First-principles data

## Al₃BN₂P₂ [#115]
MS2 results
volume: 12.8 Å³ per atom